First-principles data

In2Ga2AsPSb2 (#3), periodic 1/1 multilayer | DFT-r2SCAN | mean interatomic distance between phosphorus and its 4 nearest neighbouring atoms: 2.522 Å | mean interatomic distance between arsenic and its 4 nearest neighbouring atoms: 2.589 Å
Th2CuAgAsPO2 (#25), periodic 1/1 multilayer | DFT-r2SCAN | mean interatomic distance between phosphorus and its 4 nearest neighbouring atoms: 2.509 Å
CsNaZn2AsP (#6), periodic 2/2 multilayer | DFT-HSE06 | mean interatomic distance between phosphorus and its 4 nearest neighbouring atoms: 2.520 Å | mean interatomic distance between arsenic and its 4 nearest neighbouring atoms: 2.605 Å